1. diamond (Fd-3m structure) in which gallium substitutes for 1.56% of the carbon atoms (2.8×10²¹ impurities per cubic centimeter), neutral dopants arranged periodically, fixed undoped r2SCAN cell, without spin-orbit interaction: r²SCAN (remark: not checked against measurements; its carriers are neither clearly free nor bound; the valence band edge is ill-defined) calculated in-gap impurity band centroid above the valence band edge 0.23 eV, calculated in-gap impurity band minimum (energy above the VBM) -0.05 eV, calculated in-gap impurity band maximum above the valence band edge 0.67 eV, fractional occupancy f of the in-gap impurity band 77 %, in-gap IB weight on Ga 21 %, contribution of the atoms neighboring Ga to the in-gap impurity band 29 %
2. the reaction NH3* → NH2* + H* on Ru(10-15) precovered with 1.2 chd per nm², 1.69 nm² cell, chd: 1,3-cyclohexadiene: r2SCAN+rVV10//rev-vdW-DF2 (remark: the same calculation in rev-vdW-DF2 missed its lab check on clean surfaces' barriers; the clean surface's cell may differ in width) ΔEa,app (covered − clean), with gas-phase reference states 0.36 eV
3. OH-terminated SiO₂(101) (α-cristobalite, single silanols, 4.9 OH nm⁻²), etch step (*O)3SiF + HCl(g) + NH3(g) → (*O)2SiClF + *OH + NH3(g) (HCl breaking the Si-O back bond, with NH3 as the proton's relay), computational cell spanning 1.63 nm² in the surface plane: r2SCAN+rVV10 (remark: this method missed its lab check on barriers; a higher saddle may lie on the way; a proton is already shared or passed in the adsorbed state; the saddle covers only a later part of the step) forward barrier from the adsorbed state 2.07 eV
4. clean rutile TiO₂ (110) surface, ordered monolayer of the carboxylic acid C12H24O3 (R-COOH → RCOO* + H*, R = 11-hydroxyundecyl, H* on a surface anion), packing density 5.23 molecules/nm², 2 per supercell: r2SCAN+rVV10 on rev-vdW-DF2 geometries (remark: not checked against measurements; sensitive to the slab's thickness; not every molecule is bonded to the surface; protons moved, so the layer isn't quite the equation's product) reaction energy per molecule relative to the uncoated surface and gas-phase molecules (negative = favorable) -2.48 eV
5. amorphous Ga2O3, O atom (bonded to 3 Ga at 1.82 to 2.11 Å), defect-free, quenched sample 5: LAK on r2SCAN geometries (remark: such values missed their lab check; a learned potential made the glass) ¹⁷O quadrupolar coupling constant C_Q 4.52 MHz
6. the aqueous cleavage of the Si-Si bond of Si(SiH3)F2-SiH3 (a cluster model of silicon) by water, 1 further explicit water, in pure water, direct path with no adduct: ωB97M-V/SMD//B3LYP-D4 (remark: this method missed its lab check) ΔG‡ at 25 °C (maximum rise in G from the reactants or any prior minimum) 107.1 kJ mol⁻¹, log10 of the per-bond transition state theory rate in s⁻¹ at 25 °C in pure H2O -6.0
7. ZrN [Fm3̄m, #225], vacancy-mediated Fe diffusion, on the N sublattice, in a pair with one N vacancy: r²SCAN QTAIM (Bader) net atomic charge of Fe at the saddle point -1.42 e, magnetic moment of Fe at the transition state 0 Bohr magnetons, relaxation volume at the saddle point 16.3 Å^3, shortest Fe–N separation in the transition-state geometry 1.92 Å, shortest Fe–Zr separation in the transition-state geometry 2.32 Å
8. OH-terminated m-HfO₂(001) (7.6 bridging OH nm⁻²), C atom (in C4HF6; bonded to 2 F and C, and to O of the surface) of reacted hexafluorobutadiene (turned into C4HF6 (with H from the slab, on Hf and O)), adsorbed at a surface density of 0.95 × 10¹⁴ per cm²: r2SCAN ΔSCF on r2SCAN+rVV10 geometries (remark: its lab check passed, but had no case like this; other products may be lower) C 1s binding energy (referenced to the vacuum level of the adsorbate-free surface, calibrated to one measured line) 296.67 eV